First-principles data

Task: estimate the MACE-MPA-0 (machine-learned potential) result for the (100) surface of CoCuO4 [Cmmm] (12.1 Å film).
Answer: surface energy 0.6 J/m²

Q: What does DFT (PBE) give for an AlInPSb(11-20) slab [No. 160] (8.6 Å thick film)?
A: The surface energy is 0.5 J/m².

Task: estimate the PET-MAD-S 1.6 (machine-learned potential) result for the (001) surface of Ag2CuAl2 [Immm] (20.4 Å film).
Answer: surface energy 1.2 J/m²

Task: estimate the PET-OMAD-S (machine-learned potential) result for the (110) surface of Hf5CN4 [I4/m] (5.1 Å film).
Answer: surface energy 2.2 J/m²

Task: estimate the r2SCAN meta-GGA result for a GaIn3Se2Te2(100) slab [No. 5] (4.1 Å thick film).
Answer: surface energy 0.2 J/m²

Q: What does DFT (PBE) give for a MoNb(010) slab [No. 65] (4.5 Å thick film) (remark: doubtful: it includes the strain energy of another functional's geometry)?
A: The surface energy is 2.6 J/m².

Q: What does LAK give for a CdMgS2(11-20) slab [No. 156] (8.2 Å thick film) (remark: doubtful: it includes the strain energy of another functional's geometry)?
A: The surface energy is 0.6 J/m².

Q: What does DFT (PBE) give for an alpha′-CoFe(110) slab (4.0 Å thick film)?
A: The surface energy is 2.2 J/m².